First-principles data

| Compound | Space group | System | Functional | Result |
|---|---|---|---|---|
| In8GeSiO16 | P-1 | - | MACE-MPA-0+D3(BJ) (machine-learned potential) | Hill-averaged shear modulus GH 43.70 GPa; E_VRH 109.2 GPa; isotropic Poisson ratio (VRH) 0.249; polycrystalline longitudinal elastic wave velocity vl 4.635 km s⁻¹; transverse sound velocity vt of the polycrystalline aggregate 2.679 km s⁻¹; θD^el 373.0 K |
| indium oxide fluoride | Fddd, No. 70 | +4.5% shear strain between [100] and [010] | PBEsol | mean NN distance 2.139 Å; shortest bond length from F to its first coordination sphere 2.126 Å; distance from F to its farthest first-shell neighbor 2.150 Å |
| F3 Nb1 Rb1 | Pm3̄m, No. 221 | - | r²SCAN | N(E) within ~0.2 eV of EF 1.216 states/eV per atom |
| La1 Sr4 | R3̄m, No. 166 | - | PET-OMAD-S (machine-learned potential) | heat of formation 0.11 eV/atom |